Calculated properties

Q: What does vdW-DF-C09 give for Y substituting for Mg in MgZnO2 in Pmc21 (1 in 8)?
A: The calculated maximum bandgap in the neighbourhood of the Fermi energy is 2.049 eV and the calculated HOMO-LUMO gap is 0.000 eV.
Experiment gives Mg0.5Zn0.5O (alloy) a band gap of 4.5 eV (film).